First-principles data

rev-vdW-DF2 gives a single Na adatom on clean InP(110) (remark: the same calculation in r2SCAN+rVV10 missed its lab check on barriers) a hopping diffusion barrier in the second easiest direction of 0.581 eV. rev-vdW-DF2 predicts that N single adatom on anatase TiO2 (101), no adsorbates (remark: the same calculation in r2SCAN+rVV10 missed its lab check on barriers; it may desorb before it hops) has a hopping diffusion barrier in the second easiest direction of 2.560 eV.